DFT results

Crystal  Space group  System  Method  Remark  Result
layered hexagonal GaN alloyed with Zn and Zr (8.33% and 8.33% of the cation sublattice, respectively), flat layers imposed  -  stress-free, one quasi-random Ga40Zn4Zr4N48 cell  r2SCAN+rVV10  not checked against measurements  unit-cell edge length a 3.345 angstrom; c 4.723 angstrom
low-density a-InGaZnO4 model with ρ = 5.53 g·cm⁻³  -  Zn atom (bonded to 3 O; to 4 O without the defect; 3.08 Å from the defect) at interstitial H (charge +1; as a hydroxyl; nearest metals Ga at 2.5 Å, In at 2.7 Å, In at 2.7 Å, In at 2.8 Å and Zn at 3.1 Å)  HSE06 on r2SCAN geometries  such values missed their lab check; a learned potential made the glass  ⁶⁷Zn NMR quadrupolar coupling parameter C_Q 50.2 MHz
amorphous Si3N4 with surface densities of 4.3 NH2 and 4.3 NH per nm²  -  reaction N-H* + Hf(MeCp)2Me2 → N-Hf(MeCp)2Me* + CH4 (Hf(MeCp)2Me2 = dimethylbis(methylcyclopentadienyl)hafnium), 2.33 nm² cell  HSE06-D3(BJ)//r2SCAN+rVV10  not checked against measurements; its edge-sharing tetrahedra may be unusually reactive; one patch of a glass that a learned potential made; the slab has a lower form  E(adsorbed products) − E(separated reactants) -2.43 eV; ΔE_rxn (separated reactants → separated products) -2.21 eV; desorption energy of the gaseous by-product 0.22 eV
4-layer stack of BN in Ab Bc Cb Ac stacking  -  sites lettered from the bottom, anions in capitals  r2SCAN+rVV10  -  distance between neighboring atomic planes at the interface of layers 1 and 2 from the bottom 3.279 angstrom; distance between neighboring atomic planes at the interface of layers 2 and 3 from the bottom 3.279 angstrom; distance between neighboring atomic planes at the interface of layers 3 and 4 from the bottom 3.279 angstrom
4H-SiC  #186  As–vacancy complex (As_Si–v_Si), 4H polytype, charge -1, spin 1, on the quasi-cubic site of Si and the quasi-cubic site of Si, about C1 symmetry, nucleus: Si with 4 C at 1.83 to 1.90 Å, 1.83 Å from the atom with the most spin, the higher in isotropic coupling's size of 2 such  DD-PBE0 on HSE06 geometries  the isotropic part lacks core polarization  isotropic part of the ²⁹Si hyperfine tensor 15.1 MHz; ²⁹Si anisotropic hyperfine parameter b (with A∥ = a + 2b) 0.14 MHz
fluorinated (10-10)-oriented wurtzite ZnO, fluorine areal density 11.9×10¹⁴ cm⁻²  -  ligand transfer F* + SiCl4 → Cl* + SiFCl3, which hands Cl to a top Zn atom (originally bonded to 4 F and 1 O; already with 1 Cl in place of as many F), 1.34 nm² cell  r2SCAN+rVV10  the surface is metastable, as it has a lower form  product-state length of the new Cl-Zn bond 2.31 angstrom
Ge  -  interstitial H atom, in its lowest form at each charge  DFT-HSE06  -  lowest principal value of the defect elastic dipole, q = -1, Fermi energy at the valence-band maximum (expansion positive) 1.9 eV; elastic dipole P_mid (intermediate eigenvalue, positive for outward expansion of the crystal), charge -1, E_F = VBM 1.9 eV; largest principal value of the elastic dipole tensor in charge state -1 with the Fermi level at the VBM (positive for lattice expansion) 2.2 eV
gaseous AlMe(NH3)⁺  -  doublet, cation of: ammine(methyl)aluminium  ωB97X-D3(BJ)  -  Hirshfeld charge on Al 0.63 e; charge on the methyl ligand from Hirshfeld population analysis -0.06 e; Hirshfeld fragment charge of the coordinated ammonia molecule 0.42 e; Al Hirshfeld spin population 0.77; sum of Hirshfeld atomic spin populations over the methyl ligand 0.16; Hirshfeld spin on the ammonia ligand 0.07
the reaction Ta(CH3)2(NH)Cl2* → Ta(CH3)(NH)Cl2* + CH3* on N-terminated ε-TaN(10-11)  -  -  harmonic transition-state theory on r2SCAN+rVV10//rev-vdW-DF2  the same calculation in rev-vdW-DF2 missed its lab check on barriers; a reactant or product has no intact minimum  log10 k_b (s⁻¹ per site, unit coverages) at 300 °C -4.7
hydroxylated anatase TiO2(001) slab with 4.7 terminally bound OH per nm² of surface  -  surface O atom (bonded to H and Ti, and to Ti of the adsorbate; donating an H bond to O; 0.1 Å below the adsorbate-free surface's top heavy atom) beside the adsorbed product of the step O-H* + Ti(OiPr)4 → O-Ti(OiPr)3* + iPrOH, coverage 0.78 per nm²  r2SCAN+rVV10  the real surface's full reconstruction is left out; the product may have lower forms  bond length d(O-H) 0.98 angstrom; bond length d(O-Ti) 1.86 angstrom; O–Ti bond length to the adsorbate 2.19 angstrom; H-to-acceptor separation in the H bond donated to oxygen 2.00 angstrom
CO adsorbed on Al/Rh-terminated RhAl(110)  -  -  rev-vdW-DF2  -  zero-point energy change on adsorption (ΔZPE) 0.07 eV; net atoms-in-molecules (AIM) charge of the adsorbate -0.19 e; work function change upon adsorption at one adsorbate per 1.01 nm² 0.11 eV; ω_max of the adsorbate (harmonic) 1995 cm-1
gaseous MoH2Cp2  -  -  PBE0-D3(BJ)  -  dipole moment (magnitude) 1.26 D; E_HOMO -4.93 eV; calculated HOMO–LUMO energy gap 4.60 eV; zero-point energy (ZPE) 487.4 kJ mol⁻¹; standard-state entropy at 298 K 386 J/(mol K)